Calculated properties

r²SCAN gives the bound P–vacancy pair, with the vacancy on the Al site, in cubic AlNi (space group Pm-3m) (remark: not checked against measurements; the lone vacancy reconstructs, with one Ni atom moved from its own site to a site of Al) a log₁₀ cv for 50% P trapping at 100 °C (cv in vacancies per host atom) of -72.0, a log₁₀ cv for 50% P trapping at 400 °C (cv in vacancies per host atom) of -39.3 and a log₁₀ cv for 50% P trapping at 800 °C (cv in vacancies per host atom) of -24.2.